TeSe [C2], C2 order with 33% unlike pairs
functional: DFT (PBEsol)
density: 5.890 g/cm³
nearest-neighbor distance averaged over all atoms: 2.585 Å
lattice parameter a: 13.18 Å
cell length b: 4.305 Å
c lattice constant: 7.280 Å
lattice angle β of the conventional cell: 122.2 deg

Zr3Co3Ge2Si [P-6]
functional: DFT (PBEsol)
density: 7.776 g/cm³
nearest-neighbor distance averaged over all atoms: 2.516 Å
lattice parameter a: 6.316 Å
c lattice constant: 3.856 Å
mean bond length between the Zr site and its 15 nearest neighbours: 2.956 Å

Ge2GaSbTe5 [R3m, #160]
functional: rev-vdW-DF2
density: 6.202 g/cm³
nearest-neighbor distance averaged over all atoms: 2.892 Å
lattice parameter a: 4.164 Å
c lattice constant: 52.15 Å
mean bond length between the Ga site and its 6 nearest neighbours: 2.934 Å

Ga2AlAs3 [I-4m2]
functional: DFT (PBE)
density: 4.572 g/cm³
nearest-neighbor distance averaged over all atoms: 2.485 Å
lattice parameter a: 4.063 Å
c lattice constant: 17.22 Å
mean bond length between the Ga site and its 4 nearest neighbours: 2.490 Å

Pb2ZrRuO6 [P4/mmm]
functional: DFT-LDA
density: 9.082 g/cm³
nearest-neighbor distance averaged over all atoms: 2.142 Å
lattice parameter a: 3.998 Å
c lattice constant: 8.036 Å
mean bond length between the Ru site and its 6 nearest neighbours: 1.982 Å

Ge7C [P3m1, #156]
functional: DFT (PBEsol)
density: 5.359 g/cm³
nearest-neighbor distance averaged over all atoms: 2.284 Å
lattice parameter a: 3.834 Å
c lattice constant: 25.34 Å
mean bond length between the C site and its 4 nearest neighbours: 2.210 Å

cubic perovskite ZrPbO3
functional: DFT (PBE)
density: 7.893 g/cm³
nearest-neighbor distance averaged over all atoms: 2.262 Å
lattice parameter a: 4.177 Å
mean bond length between the Zr site and its 6 nearest neighbours: 2.089 Å
lab value: density 7.9826 g/cm³ (cubic perovskite, 520 K, X-ray density from lattice constant), a = 4.15 Å (cubic, 573 K)

Y4Te2Se [R-3m, #166]
functional: DFT (PBEsol)
density: 5.892 g/cm³
nearest-neighbor distance averaged over all atoms: 2.960 Å
lattice parameter a: 4.024 Å
c lattice constant: 41.59 Å
avg. 1NN shell distance (Y site): 2.981 Å

AlPN2 [P3m1, #156]
functional: PBE+D3(BJ)
density: 3.226 g/cm³
nearest-neighbor distance averaged over all atoms: 1.812 Å
lattice parameter a: 2.875 Å
c lattice constant: 24.73 Å
avg. 1NN shell distance (P site): 1.844 Å

Ni3Zn3In2 [Pmm2]
functional: DFT (PBE)
density: 8.392 g/cm³
nearest-neighbor distance averaged over all atoms: 2.568 Å
lattice parameter a: 4.366 Å
cell length b: 5.624 Å
c lattice constant: 4.850 Å
mean bond length between the In site and its 12 nearest neighbours: 2.804 Å

LiCrS2 [P-3m1]
functional: DFT (PBEsol)
remark: not the ground state
density: 3.357 g/cm³
nearest-neighbor distance averaged over all atoms: 2.434 Å
lattice parameter a: 3.454 Å
c lattice constant: 5.890 Å
mean bond length between the Cr site and its 6 nearest neighbours: 2.386 Å
lab value: density 3.26 g/cm³ (ordered NiAs type, X-ray density, X-ray diffraction), a = 3.464, c = 6.037 Å (filled CdI2 type, 293 K)

W2CTa [R-3m, #166]
functional: r2SCAN meta-GGA
density: 16.58 g/cm³
nearest-neighbor distance averaged over all atoms: 2.322 Å
lattice parameter a: 3.034 Å
c lattice constant: 21.13 Å
mean bond length between the Ta site and its 12 nearest neighbours: 2.967 Å

ZnSn2CdO4 [P4mm, #99]
functional: PBE+D3(BJ)
density: 6.502 g/cm³
nearest-neighbor distance averaged over all atoms: 2.159 Å
lattice parameter a: 3.953 Å
c lattice constant: 7.830 Å
mean bond length between the Cd site and its 4 nearest neighbours: 2.235 Å

WVNa6O8 [P2, #3]
functional: DFT (PBEsol)
density: 4.484 g/cm³
nearest-neighbor distance averaged over all atoms: 2.031 Å
lattice parameter a: 5.347 Å
cell length b: 6.444 Å
c lattice constant: 5.715 Å
lattice angle β of the conventional cell: 109.7 deg

SnGa2NiO6 [P-6m2, #187]
functional: DFT (PBEsol)
density: 6.203 g/cm³
nearest-neighbor distance averaged over all atoms: 1.961 Å
lattice parameter a: 3.353 Å
c lattice constant: 11.35 Å
mean bond length between the Ga site and its 7 nearest neighbours: 2.186 Å

IrSi [P213, #198]
functional: DFT (PBEsol)
density: 13.84 g/cm³
nearest-neighbor distance averaged over all atoms: 2.468 Å
lattice parameter a: 4.729 Å
mean bond length between the Ir site and its 13 nearest neighbours: 2.723 Å
lab value: IrSi (MnP type, Pnma): density 13.067 g/cm³ (X-ray density)

hexagonal BiNa3 [P63/mmc, #194]
functional: r2SCAN meta-GGA
density: 3.940 g/cm³
nearest-neighbor distance averaged over all atoms: 3.192 Å
lattice parameter a: 6.951 Å
c lattice constant: 5.600 Å
mean bond length between the Na site and its 12 nearest neighbours: 3.481 Å
lab value: density 3.7 g/cm³ (hexagonal, calculated density), a = 5.45, c = 9.66 Å (Na3As type)

MoCrC2 [Pmm2, #25]
functional: DFT (PBEsol)
density: 7.790 g/cm³
nearest-neighbor distance averaged over all atoms: 2.080 Å
lattice parameter a: 2.721 Å
cell length b: 2.799 Å
c lattice constant: 4.814 Å
mean bond length between the Cr site and its 6 nearest neighbours: 2.073 Å

FeCoPdMn [Pmmm]
functional: DFT (PBEsol)
density: 9.045 g/cm³
nearest-neighbor distance averaged over all atoms: 2.535 Å
lattice parameter a: 3.065 Å
cell length b: 4.038 Å
c lattice constant: 4.096 Å
mean bond length between the Mn site and its 12 nearest neighbours: 2.656 Å

MoPtSe3Te [P3m1, #156]
functional: PBE+D3(BJ)
density: 8.645 g/cm³
nearest-neighbor distance averaged over all atoms: 2.574 Å
lattice parameter a: 3.388 Å
c lattice constant: 12.67 Å
mean bond length between the Pt site and its 6 nearest neighbours: 2.634 Å

SiGe2P4 [P21/m, #11]
functional: DFT (PBEsol)
density: 3.145 g/cm³
nearest-neighbor distance averaged over all atoms: 2.288 Å
lattice parameter a: 9.761 Å
cell length b: 3.760 Å
c lattice constant: 9.777 Å
lattice angle β of the conventional cell: 119.0 deg

Cu2Te [Imm2, #44]
functional: DFT (PBE)
density: 6.544 g/cm³
nearest-neighbor distance averaged over all atoms: 2.525 Å
lattice parameter a: 4.327 Å
cell length b: 6.670 Å
c lattice constant: 4.478 Å
minimum nearest-neighbour distance for Cu: 2.522 Å
lab value: Cu2Te (phase not stated): density 7.27 g/cm³

SrSbP [P4/nmm, #129]
functional: r2SCAN meta-GGA
density: 4.578 g/cm³
nearest-neighbor distance averaged over all atoms: 2.657 Å
lattice parameter a: 4.446 Å
c lattice constant: 8.823 Å
avg. 1NN shell distance (Sb site): 2.465 Å

ScBN2 [C2/m, #12]
functional: rev-vdW-DF2
density: 3.782 g/cm³
nearest-neighbor distance averaged over all atoms: 1.651 Å
lattice parameter a: 11.18 Å
cell length b: 2.696 Å
c lattice constant: 5.429 Å
lattice angle β of the conventional cell: 116.0 deg